rutile TiO2–GeO2 with (101) superlattice ordering (1:3 cation layers per repeat, no external stress) was studied in HSE06 on r2SCAN+rVV10 geometries (remark: not checked against measurements), where its E_form from 0.25 rutile-type TiO2 + 0.75 rutile-type GeO2 equals 67.1 meV per formula unit.